We ran rev-vdW-DF2 on Al(CH3CH(CH2)CH3)3Cl adsorbed on Al/Sc-terminated Al3Sc(111) and found that its nearest surface Sc distance from adsorbate Cl is 2.46 Å, its maximum Al–C bond distance in the adsorbate is 2.01 Å, its longest C–C bond in the adsorbed species is 1.54 Å and its aluminum–chlorine bond length in the adsorbate is 2.46 Å.